First-principles data

PBE predicts that dysprosium oxytelluride in I4/mmm, tetragonal has an E_f of -2.8 eV/atom.

MACE-MPA-0+D3(BJ) (machine-learned potential) predicts that ordered Zr0.5Hf0.5O2 in Pnc2, orthorhombic has an E_f of -3.7 eV/atom.

MACE-MPA-0 (machine-learned potential) gives KMn2As2 in I4/mmm (remark: not the ground state) an E_f of -0.3 eV/atom.

r2SCAN+D3(BJ) gives BiAsTe in P3m1, trigonal (remark: doubtful: it includes the strain energy of another functional's geometry) an E_f of 0.0 eV/atom.